Calculations on La2NiSnO6 in P21/c (spins ferromagnetic) with PBE0 yield a theoretical band gap of 5.13 eV. With DFT (PBE), we obtain for Co3PtNi8 in C2/m a theoretical band gap of 0.00 eV.